| Formula | Space group | Case | Theory | Remark | Result |
|---|---|---|---|---|---|
| Ta atom dissolved interstitially in amorphous Si₃N₄ | - | average of the lowest-energy sites of the cells | DD-PBE0 on r²SCAN geometries | not checked against measurements; a learned potential made the glass; the guest binds to a flaw of the glass in some cells; charge or spin leaves the guest in some cells | transition level above valence band (+1/0) 2.81 eV |
| Lu on W's site in free-standing monolayer 2H-WS2 | - | - | r²SCAN+rVV10+SOC | such values missed their lab check | transition level above valence band (-1/-2) 1.73 eV; transition level below conduction band (-1/-2) -0.02 eV; transition level relative to the vacuum level (-1/-2) -4.00 eV |
| an extra Ba atom in amorphous Si2N2O | - | mean over cells' lowest sites | PBEsol on r²SCAN geometries | not checked against measurements; a learned potential made the glass; the guest binds to a flaw of the glass in some cells; a charge between them is left out, as it didn't stay on the guest | transition level above valence band (+2/0) 1.41 eV |
| 4H-SiC | - | Si-on-C antisite defect neighboring the C vacancy (Si_C–V_C), kk configuration on C sites, total magnetic moment 1 μ_B for q = -1 and 0 μ_B for q = -2 | hybrid DFT (HSE06) | the same atoms are lower as another defect; it has rearranged away from the named sites | transition level above valence band (-1/-2) 2.87 eV; transition level below conduction band (-1/-2) 0.27 eV |
| orthorhombic Sb₂Se₃ | - | Mo in an interstitial position (Moᵢ) | DD-RSH-CAM | a lower state may be missing; less sure for a partly filled d or f shell; this method missed its lab check | transition level above valence band (+3/-2) 1.04 eV; transition level below conduction band (+3/-2) 0.33 eV |
| GaN | - | Al substituting for Ga neighboring the N vacancy (Al_Ga–V_N), net magnetization 1 μB (q = +2), 0 μB (q = +1) | DD-r²SCAN | one charge is never the lowest (negative U); the pair isn't bound at some charges | transition level above valence band (+2/+1) 0.74 eV; transition level below conduction band (+2/+1) 2.95 eV |
| α-quartz SiO₂ | P3₂21, trigonal | S substituting for O neighboring F in an interstitial position (S_O–Fᵢ), lowest-energy configuration for each charge state | DD-r²SCAN | not checked against measurements | transition level above valence band (+1/0) 3.70 eV; pressure coefficient of the transition level's height above the valence band (+1/0) 118 meV/GPa; pressure coefficient of the transition level's depth below the conduction band (+1/0) 11 meV/GPa |
| CdTe | - | Te vacancy (V_Te), lowest-energy configuration for each charge state | hybrid DFT (HSE06) | not checked against measurements | transition level above valence band (+2/0) 1.15 eV; pressure coefficient of the transition level's height above the valence band (+2/0) -184 meV/GPa; pressure coefficient of the transition level's depth below the conduction band (+2/0) 270 meV/GPa |